Simulation summary

HfFe4Al8 (space group I4/mmm) by DFT (r2SCAN) → shear elastic modulus 96 GPa, Young's modulus 231 GPa
La4As3 (space group I-43d, no. 220) by DFT (r2SCAN) → shear elastic modulus 31 GPa, Young's modulus 81 GPa
Sr3Cu2WO9 (space group P-3m1, no. 164) by r²SCAN+U → shear elastic modulus 89 GPa, Young's modulus 224 GPa
MnRuSi2 (space group P21, no. 4) by DFT (r2SCAN) → shear elastic modulus 105 GPa, Young's modulus 265 GPa